Computed values

* P diffusion along the (11-24)[1-100] symmetric tilt grain boundary in hcp Ru: PBEsol (remark: the same calculation in r2SCAN missed its lab check) activation energy for migration of the P–vacancy pair on Ru sites along [1-100] 1.99 eV, activation energy for migration of the P–vacancy pair on Ru sites along [22-4-3] 1.52 eV, E_m(P_i) along [1-100], interstitial or interstitialcy 2.62 eV, E_m(P_i) along [22-4-3], interstitial or interstitialcy 2.33 eV